First-principles data

| Formula | Space group | System | Method | Result |
|---|---|---|---|---|
| CsAgMnF$_{6}$ | #216 | - | r2SCAN+U | largest site-resolved magnetic moment 2.59 μB; μ_0M_s 0.00 T; energy of the lowest non-ferromagnetic order relative to the ferromagnetic state -1.8 meV per magnetic atom |
| Sr2Mn2O5 | Pbam | double counting: following, kelvin: 600 | PBEsol+DMFT at 600 K | share of the density of states projected onto magnetic ions at the poorer gap edge in dynamical mean-field theory (0 if there is no gap or a wide band sets it) 64 % |
| Li4V3O8 | P1 | - | r2SCAN+U | magnetic moment 0.07 Bohr magnetons per atom |
| Ta2MnCo3Ir2 | Fmmm | - | r2SCAN with spin-orbit coupling in second variation | orbital magnetic moment of the most magnetic atom (r2SCAN) 0.013 μB |
| Ba$_{3}$Sb$_{2}$Te$_{6}$ | #2 | - | r2SCAN+rVV10 | magnetic moment 0.00 Bohr magnetons per atom |
| EuTl | #221 | - | DFT (r2SCAN) | calculated energy band gap 0.00 eV |
| ZrTi2AuN | P4/mmm, No. 123 | - | DFT (r2SCAN) | largest site-resolved magnetic moment 0.38 μB; μ_0M_s 0.00 T; magnitude of the spin polarisation P at the Fermi energy 0.0 %; energy of the lowest non-ferromagnetic order relative to the ferromagnetic state -9.2 meV per magnetic atom |
| MnSbF$_{8}$ | #9 | - | r2SCAN+U+rVV10 | largest site-resolved magnetic moment 3.15 μB; μ_0M_s 0.00 T; energy of the lowest non-ferromagnetic order relative to the ferromagnetic state -1 meV per magnetic atom |